When Na2PdBr4 in C2/m is calculated with DD-r²SCANH with spin-orbit coupling, the DD-r2SCANH minimum direct gap minus fundamental gap is 0.17 eV.

When monoclinic NaAgSnO3 in C2/m, monoclinic is calculated with DFT (r2SCAN), the calculated direct gap Eg^dir is 0.85 eV.

When ScHf3Cd4 in I4/mmm is calculated with DFT (r2SCAN), the ΔHf is -0.03 eV/atom.

When monoclinic SiHBr in P21/m, monoclinic is calculated with r²SCAN+D4, the mass density is 2.47 g cm⁻³ and the E_hull (compound itself excluded from the hull) is 70 meV per atom.

When Hg4Sb4O5Br6 in P21/c is calculated with DFT (r2SCAN), the net spin moment is 0.00 μB per atom.

We ran hybrid DFT (HSE06) on SbPS4 in P-1 and found that its calculated direct gap Eg^dir is 2.79 eV.

We ran DFT (r2SCAN) on orthorhombic LiMg2Hg2Al in Pmma, orthorhombic and found that its atomic volume is 19.1 Å^3/atom.

When orthorhombic LuPt in Pnma, orthorhombic is calculated with r²SCAN, from the optical spectrum, the ωp,intra is 4.24 eV.

We ran rev-vdW-DF2 on monoclinic LiScBr4 in P2/c, monoclinic and found that its mass density is 3.89 g cm⁻³ and its E_hull (compound itself excluded from the hull) is 30 meV per atom.

We ran hybrid DFT (HSE06) on hexagonal CsSrAs in P-62m, hexagonal and found that its calculated band gap is 0.75 eV.

We ran DFT-PBEsol on cubic LiYCu4 in F-43m, cubic and found that its net spin moment is 0.00 μB per atom.

When Zr2HIBr5 in Pm is calculated with r²SCAN, from the Fermi surface, the mean free-carrier plasma frequency ωpl is 1.76 eV.